{"formula": "molybdenum(210) slab", "sg": "#229", "case": "unreconstructed, vicinal to (110)", "xc": "r²SCAN+rVV10 on rescaled PBEsol geometries", "remark": "not checked against measurements", "work function [eV]": 4.19, "observed": "Mo (bcc, Im-3m): work function 4.3 eV (polycrystal)"}
{"formula": "(0001) face of beta-Si₃N₄ bearing 6.0 NH₂ and 6.0 NH species per square nanometre", "case": "Hf atom (in ClH4HfN2; bonded to 2 N and Cl, and to 4 N of the surface) of the adsorbed product of the step N-HfCl2(NH2)* + NH3 → N-HfCl(NH2)2* + HCl (earlier: HfCl4 binds at N-H and loses Cl as HCl, then NH3 replaces the grafted group's Cl with NH2, releasing HCl), coverage 0.67 per nm²", "xc": "HSE06 ΔSCF on r²SCAN+rVV10 geometries", "remark": "not checked against measurements; the product may have lower forms; less sure for a transition metal in a compound", "core-level Hf 4f7/2 binding-energy shift (relative to Hf bonded to 4 Cl in gaseous HfCl4) [eV]": -4.84}
{"formula": "amorphous SiO₂ surface with 4.1 OH groups per nm²", "case": "band of the antisymmetric deformation of CH3 bonded to Si (4 modes per cell) at the reacting site after the step O-H* + SiMe3Cl → O-SiMe2Cl* + CH4, 1.5 nm² cell", "xc": "r²SCAN+rVV10", "remark": "such values missed their lab check in r2SCAN+rVV10; one small patch, and a learned potential made the glass; the product may have lower forms", "harmonic wavenumber of the band's lowest mode [cm-1]": 1426, "harmonic wavenumber of the band's highest mode [cm-1]": 1442}
{"formula": "gaseous MoS3", "case": "name: molybdenum trisulfide", "xc": "ωB97X-D3(BJ)", "Mo-S distance (center to ligand) [Å]": 2.090, "S-Mo-S angle [degrees]": 109}
{"formula": "SnCl(OH)⁻ formation through loss of neutral OH in DEA to gaseous SnCl(OH)₂", "xc": "r²SCAN-D4//ωB97X-D3(BJ)", "remark": "not checked against measurements", "thermochemical threshold energy at 0 K [eV]": 0.75}
{"formula": "clean C54 TiSi₂(001) surface", "case": "C atom (bonded to 2 H and C, and to Si and Ti of the surface; one of 2 alike) of intact adsorbed C2H4, coverage 0.64 per nm²", "xc": "r²SCAN ΔSCF on r²SCAN+rVV10 geometries", "remark": "its lab check passed, but had no case like this; the thin slab distorts; the surface is metastable, as it has a lower form", "core-level C 1s binding energy (from the Fermi level, calibrated to one measured line) [eV]": 284.44}
{"formula": "initially clean amorphous InGaZnO₄ after adsorption of 1.7 HF/nm²", "case": "removal of one surface atom as H2O(g), 1.16 nm² cell", "xc": "HSE06//r²SCAN+rVV10", "remark": "not checked against measurements; a rebuilt layer, which a real surface needn't reach; an upper bound; one patch of a glass that a learned potential made", "removal energy (at the easiest site found, with any ligands taken from the surface) [eV]": 2.72}
{"formula": "gas-phase reaction Zn(OEt)2 + H2O → Zn(OH)(OEt) + EtOH", "xc": "ωB97M-V//PBE0-D3(BJ)", "remark": "not checked against measurements; the saddle lies below the separated products; the reactants first form a complex; the barrier from the reactants' complex may be much higher", "activation enthalpy at 298 K (one step, from separated reactants) [kJ/mol]": -23.4, "Gibbs energy of activation at 298 K and 1 bar (one step, from separated reactants) [kJ/mol]": 23, "Gibbs energy of activation at 500 K and 1 bar (one step, from separated reactants) [kJ/mol]": 55, "Gibbs energy of activation at 700 K and 1 bar (one step, from separated reactants) [kJ/mol]": 86}